Calculated properties

| compound | space group | system | method | remark | result |
|---|---|---|---|---|---|
| Sc5N4 | I4/m | - | r2SCAN meta-GGA | - | heat of formation -1.94 eV/atom |
| La<sub>5</sub>Sb<sub>4</sub>Te | No. 71 | - | r²SCAN+rVV10 | - | density 6.28 g cm⁻³; energy relative to the most stable decomposition products 3 meV per atom; atomization energy per atom 5.10 eV/atom; Fermi-level density of states 0.27 per eV per atom |
| In3Se2S2 | C2/m | - | r²SCAN+rVV10 | - | net transport spin polarization along the majority-spin direction 0.00 %; rms Fermi velocity 8.21 10⁵ m/s; lowest intraband plasma frequency over all polarization directions 1.80 eV; ρ<sub>0λ</sub> 33.3 10⁻¹⁶ Ω m²; resistivity × electron MFP, best axis 24.4 10⁻¹⁶ Ω m²; product of bulk resistivity and mean free path along the least favourable axis 117.8 10⁻¹⁶ Ω m² |
| α-GaGeTe | - | - | HSE06 hybrid DFT | - | calculated electronic band gap 0.91 eV |
| CuMg<sub>14</sub>AlO<sub>16</sub> | No. 47 | - | HSE06 hybrid DFT | - | heat of formation -2.67 eV/atom |
| Ba<sub>3</sub>(BO<sub>3</sub>)As | No. 194 | - | DD-r²SCANH with spin-orbit coupling | - | calculated electronic band gap 2.89 eV |
| Mg<sub>6</sub>Ag<sub>5</sub>Tl | No. 65 | - | Ziman's formula (on r²SCAN's electron-phonon coupling, with PBEsol's spin-orbit correction) | - | relative increase in electron-phonon resistivity with temperature at 300 K in r²SCAN (spin-orbit correction included, if any) 0.351 % per K |
| Ho<sub>2</sub>Sc | No. 166 | - | r2SCAN meta-GGA | 4f moments left out | net magnetization 0.00 μ_B/atom |
| Sr2Rh2Al | C2/c | - | r2SCAN meta-GGA | - | modulus of rigidity 27 GPa; Young's modulus E 72 GPa |
| Bi<sub>6</sub>NpO<sub>12</sub> | No. 148 | temperature: 300 | HSE06+D3 | - | fractional four-phonon scattering rate Γ<sub>4</sub>/Γ<sub>tot</sub> of heat-carrying phonons at 300 K from the HSE06 Boltzmann transport equation (BTE) 11.0 %; thermal-conductivity-weighted median phonon mean free path at 300 K from HSE06 BTE calculations 25.7 nm |
| Rb2Cd3In | Pmma | - | r2SCAN meta-GGA | - | net magnetization 0.00 μ_B/atom |
| K<sub>2</sub>SnSb | No. 57 | - | r2SCAN meta-GGA | - | net transport spin polarization along the majority-spin direction 0.00 %; lowest intraband plasma frequency over all polarization directions 0.51 eV; ω<sub>p</sub> (maximum over directions) 3.68 eV; ρ<sub>0λ</sub> 89.2 10⁻¹⁶ Ω m²; resistivity × electron MFP, best axis 34.5 10⁻¹⁶ Ω m²; product of bulk resistivity and mean free path along the least favourable axis 485.9 10⁻¹⁶ Ω m² |
| Ta3Al | Pm-3n | - | r²SCAN, from the optical spectrum | - | plasma frequency of the Drude term 4.60 eV |
| Cu3 Pt2 Tb1 | P6/mmm | - | r2SCAN meta-GGA | - | heat of formation -0.60 eV/atom |
| ordered Hf<sub>0.25</sub>Zr<sub>0.75</sub>O<sub>2</sub> | No. 1 | - | HSE06 hybrid DFT | - | calculated direct gap E<sub>g</sub>^dir 5.74 eV |
| RbY<sub>3</sub>Te<sub>4</sub> | No. 194 | - | r²SCAN+rVV10 | - | density 5.49 g cm⁻³; energy relative to the most stable decomposition products 19 meV per atom; atomization energy per atom 4.58 eV/atom; Fermi-level density of states 0.42 per eV per atom |